We ran DFT (LDA) on L12 Pt₃In ((001)-plane biaxial strain: -0.5%) and found that its DOS within ~0.2 eV of E_F is 0.715 states/eV per atom, its average electron speed at the Fermi level is 4.090 10⁵ m/s, its total energy per atom referenced to zero strain is 0.701 meV per atom and its average in-plane normal stress (+ tensile, − compressive) is -1.361 GPa.

When NaCl-type CaSe (external pressure of 1 GPa) is calculated with PET-OMAD-S (machine-learned potential), the longitudinal sound velocity v_l (polycrystalline) is 4.928 km s⁻¹, the polycrystalline shear wave velocity is 2.903 km s⁻¹ and the Debye temperature (elastic) is 328.7 K.